Crystal & Symmetry & System & Theory & Remark & Result \\
\hline
InP & - & nitrogen replacing phosphorus (N_P), minimum-energy configuration at every charge state & r2SCAN & - & isotropic elastic dipole in charge state 0 (positive for lattice expansion) -10.7 eV \\
zincblende SiGe & No. 216 & iridium replacing silicon (Ir_Si), ordered alloy, ground-state structure in each charge state & r2SCAN & not checked against measurements & elastic dipole P at charge +1, Fermi level at the valence band maximum, with P_ij = P δ_ij (positive for expansion of the host) 0.0 eV \\
rocksalt ZrN & - & zirconium-site vacancy (V_Zr) & r2SCAN & not checked against measurements & one third of the trace of the isotropic elastic dipole tensor, Tr(P)/3 (positive if the defect expands the lattice) -5.2 eV \\
3C-SiC & - & silicon self-interstitial (Si_i), minimum-energy configuration at every charge state & DD-r2SCAN & not checked against measurements & elastic dipole P at charge +4, Fermi level at the valence band maximum, with P_ij = P δ_ij (positive for expansion of the host) 13.8 eV \\
L12 Al3Sc & Pm-3m & Hf on Sc's site & RPBE & not checked against measurements & one third of the trace of the isotropic elastic dipole tensor, Tr(P)/3 (positive if the defect expands the lattice) -0.9 eV \\
W & - & substitutional manganese (Mn_W) & r2SCAN & the same calculation in PBEsol missed its lab check & one third of the trace of the isotropic elastic dipole tensor, Tr(P)/3 (positive if the defect expands the lattice) -4.4 eV \\
face-centered cubic Co & - & substitutional sulfur (S_Co) & PBEsol & the same calculation in RPBE missed its lab check & one third of the trace of the isotropic elastic dipole tensor, Tr(P)/3 (positive if the defect expands the lattice) 0.6 eV \\
diamond cubic Si & Fd-3m & Se on Si's site, in its lowest form at each charge & r2SCAN & - & isotropic elastic dipole in charge state 0 (positive for lattice expansion) 2.5 eV \\
B2 AlNi & No. 221 & platinum replacing aluminum (Pt_Al) & PBEsol & not checked against measurements & one third of the trace of the isotropic elastic dipole tensor, Tr(P)/3 (positive if the defect expands the lattice) 2.7 eV \\
TiN & - & oxygen replacing nitrogen (O_N) & r2SCAN & not checked against measurements & one third of the trace of the isotropic elastic dipole tensor, Tr(P)/3 (positive if the defect expands the lattice) 1.7 eV \\
CsCl-type AlRu & - & copper replacing aluminum (Cu_Al) & PBEsol & not checked against measurements & one third of the trace of the isotropic elastic dipole tensor, Tr(P)/3 (positive if the defect expands the lattice) -2.1 eV \\
Ni & - & fluorine in an interstitial position (F_i), at the global minimum of its migration energy profile & RPBE & this method missed its lab check & one third of the trace of the isotropic elastic dipole tensor, Tr(P)/3 (positive if the defect expands the lattice) 18.4 eV \\